Calculated properties

cubic Zr₄CN₃ (Pm3̄m), -4.5% biaxial strain in the (001) plane, other dimensions held by DFT (PBEsol) => density of states within about 0.2 eV of the Fermi energy 0.263 states/eV per atom, half-trace of the in-plane stress tensor (compression negative) -40.68 GPa
delta-zirconium dihydride by rSCAN => density of states within about 0.2 eV of the Fermi energy 0.444 states/eV per atom, average Fermi velocity 2.672 10⁵ m/s
orthorhombic HfV₃Si₄ (Pmm2), +2% biaxial strain in the (100) plane by DFT (r2SCAN) => density of states within about 0.2 eV of the Fermi energy 0.589 states/eV per atom
monoclinic ordered Ta₀.₆Nb₀.₄C (Cm), +1.5% uniaxial strain along [001] by DFT (PBEsol) => density of states within about 0.2 eV of the Fermi energy 0.813 states/eV per atom, elastic strain energy 1.996 meV atom⁻¹, σ_uniaxial (tensile > 0) 3.736 GPa
orthorhombic TiPtAl₂ (Pmc2₁) by DFT (PBEsol) => density of states within about 0.2 eV of the Fermi energy 0.752 states/eV per atom
cubic ordered Sn₀.₃₇₅Si₀.₁₂₅Ge₀.₅ (P4̄3m), +2.4% biaxial strain in the (001) plane by optB88-vdW => density of states within about 0.2 eV of the Fermi energy 0.027 states/eV per atom
beta-H₂CoO₂, -0.5% biaxial strain in the (0001) plane by LDA+U (remark: doubtful: the average over energy may be far from the value at the Fermi level itself, and can even change the other way) => density of states within about 0.2 eV of the Fermi energy 0.903 states/eV per atom
orthorhombic ordered Ge₀.₅SiSn₀.₅C (Imm2), at 6 GPa by PBEsol+D3 => density of states within about 0.2 eV of the Fermi energy 0.234 states/eV per atom
rhombohedral Sn₂SiC (R3m) by LAK => density of states within about 0.2 eV of the Fermi energy 0.401 states/eV per atom, average Fermi velocity 7.446 10⁵ m/s
cubic K₂PdAgF₆ (Fm3̄m) by rev-vdW-DF2 => density of states within about 0.2 eV of the Fermi energy 0.373 states/eV per atom
TiSSe, two-dimensional crystal, +1.2% biaxial strain in its plane by DFT (PBEsol) => density of states within about 0.2 eV of the Fermi energy 0.201 states/eV per atom
Heusler MnCo2Ga (Fm-3m) by DFT (PBE) => density of states within about 0.2 eV of the Fermi energy 0.589 states/eV per atom, average Fermi velocity 1.918 10⁵ m/s, degree of spin polarisation around E_F 67.50 %, maximum site-projected spin moment 2.731 μ_B [lab value: ordered moment = 3 μB (L21, for Mn)]
rhombohedral PtAl₃ (R3̄m) by DFT (r2SCAN) => density of states within about 0.2 eV of the Fermi energy 0.260 states/eV per atom, average Fermi velocity 7.703 10⁵ m/s
tetragonal HfTlAlBi₂ (P4̄m2) by DFT (LDA) => density of states within about 0.2 eV of the Fermi energy 0.697 states/eV per atom
Rb2Zn3GeAs4 (C222), -1% biaxial strain in the (001) plane by MS2 (remark: doubtful) => density of states within about 0.2 eV of the Fermi energy 0.095 states/eV per atom
hexagonal MoRu₃ (P6₃/mmc), +3% biaxial strain in the (0001) plane by LDA (VWN) => density of states within about 0.2 eV of the Fermi energy 0.994 states/eV per atom